InTeCl (Pnnm) by r2SCAN+rVV10 => formation enthalpy -0.88 eV/atom
Rb2LiNiF6 (C2/m) by r2SCAN+U => formation enthalpy -2.63 eV/atom
CsNa2AuS2 (I4mm) by HSE => formation enthalpy -1.02 eV/atom
RbLa2CuS4 (Cmcm) by r²SCAN => formation enthalpy -1.95 eV/atom